Simulation summary

| Formula | System | Functional | Remark | Result |
|---|---|---|---|---|
| glassy InGaZnO4 | O atom (bonded to 1 In, 1 Ga and 2 Zn; 2.81 Å from the defect) at an O vacancy (charge +2; the missing O was bonded to 3 In and 1 Zn; nearest metals In at 2.2 Å, Zn at 2.3 Å, In at 2.4 Å, In at 2.6 Å and Ga at 3.1 Å) | HSE06 on r²SCAN geometries | such values missed their lab check; a learned potential made the glass | quadrupole coupling C_Q of ¹⁷O -3.16 MHz |
| amorphous mixed oxide of indium, gallium and zinc in the atomic proportions 1:3:2 | O atom (bonded to 2 Ga and 1 Zn; 3.07 Å from the defect) at an O vacancy (charge 0; the missing O was bonded to 2 Ga and 1 Zn; nearest metals Ga at 1.5 Å, Ga at 1.8 Å, Zn at 2.7 Å, Ga at 3.4 Å and Zn at 3.5 Å) | LAK on r²SCAN geometries | such values missed their lab check; a learned potential made the glass | quadrupole coupling C_Q of ¹⁷O -2.58 MHz |
| a-In-Zn-O (cation ratio In:Zn = 1:1) | O atom (bonded to 4 In; 3.43 Å from the defect) at an O vacancy holding one H (charge +1; as H on metal; the missing O was bonded to 3 In and 1 Zn; nearest metals Zn at 1.9 Å, In at 2.2 Å, In at 2.6 Å, In at 2.7 Å and Zn at 2.7 Å) | DFT (r2SCAN) | such values missed their lab check; a learned potential made the glass; the sign means little, as η is near 1 | quadrupole coupling C_Q of ¹⁷O 1.68 MHz; field-gradient asymmetry η 0.94 |
| amorphous In-Ga-Zn oxide (In:Ga:Zn = 2:1:2) | O atom (bonded to 2 In, 1 Ga and 1 Zn; 2.36 Å from the defect) at interstitial H (charge -1; as a hydroxyl; nearest metals Zn at 2.5 Å, In at 2.6 Å, Ga at 2.6 Å, Zn at 2.6 Å and Zn at 2.7 Å) | HSE06 on r²SCAN geometries | such values missed their lab check; a learned potential made the glass; it may ionize in a larger cell; metals trap two of the electrons, and in HSE06 such forms are almost never as stable as charge +1 | quadrupole coupling C_Q of ¹⁷O 2.89 MHz |